We ran r2SCAN+rVV10 on an unsupported 8-cation-layer (101) slab cleaved from ferroelectric o-HfO₂ (Pca21) (polar axis along c, 1 H₂O adsorbed on each surface per 36 Å² cell) (remark: not checked against measurements; it may have no barrier to the lower form; only metastable) and found that its ⟨M–O⟩ bond length of 3-coordinated O at the positive polar (P⁺) termination is 2.12 Å, its avg. Bader charge of O (CN = 3, +P surface) is -1.31 e, its avg. OH–cation bond length (OH bound to 1 cation, positive polar face) is 2.01 Å, its ⟨q_Bader⟩ for OH coordinated by 1 cation on the positive polar face is -0.68 e, its average cation–OH bond length for 2-fold coordinated OH on the positive polar surface is 2.17 Å and its average QTAIM charge of OH with 2 cation neighbors at the surface with positive polarization charge is -0.69 e.